{"formula": "cubic Al20 Pr1 V2", "sg": "Fd-3m", "case": "(110) face, terminated by 1.5 Al (out of 5 Al), with a half layer of VAl, 2 Al, 3.5 Al (out of 5 Al) and PrVAl5 beneath", "xc": "r2SCAN", "average surface stress (fxx + fyy)/2 (positive in tension) [N/m]": 1.8}